Simulation summary

SevenNet-0 (machine-learned potential) run on CdSiF6 (space group R-3) finished: formation energy per atom = -2.78 eV per atom
HSE06+D3(BJ) run on ZrHf4S6Se4 (space group P3m1) (remark: doubtful: it includes the strain energy of another functional's geometry) finished: formation energy per atom = -1.73 eV per atom
MACE-MPA-0 (machine-learned potential) run on AgRhMoW (space group Pmmm) finished: formation energy per atom = 0.33 eV per atom
PBEsol run on GaAu4Hf (space group Cmmm) finished: formation energy per atom = -0.40 eV per atom
LDA run on AuV4SiC2 (space group P-6m2) finished: formation energy per atom = -0.53 eV per atom
r²SCAN+D3(BJ) run on TiCaF6 (space group Fm-3m) finished: formation energy per atom = -3.91 eV per atom
LDA run on ordered Hf0.5Zr0.5O2 (space group I4_1/a) (remark: doubtful: it includes the strain energy of another functional's geometry) finished: formation energy per atom = -3.86 eV per atom
PBEsol+D3 run on ordered Ga0.4Al0.6N (space group Imm2) (remark: doubtful: it includes the strain energy of another functional's geometry) finished: formation energy per atom = -1.33 eV per atom
rVV10 run on MoW3GeSi7 (space group P4mm) finished: formation energy per atom = -0.18 eV per atom
r2SCAN run on BiZnBaH (space group P3m1) finished: formation energy per atom = -0.71 eV per atom
AM05 run on BaCu2As2 (space group P4/nmm) finished: formation energy per atom = -0.54 eV per atom
SOGGA11 run on Ni2TiSi2 (space group P4/mbm) finished: formation energy per atom = -0.39 eV per atom
PBEsol run on SrInFeF6 (space group P3m1) finished: formation energy per atom = -2.57 eV per atom
r²SCAN+rVV10 run on In2AlGaSe4 (space group C2) finished: formation energy per atom = -0.69 eV per atom
PET-OMat-S (machine-learned potential) run on Pd4ScHfMg2Sr2 (space group C222) finished: formation energy per atom = -0.56 eV per atom
r2SCAN run on Li2AcBS4 (space group I-42m) finished: formation energy per atom = -1.56 eV per atom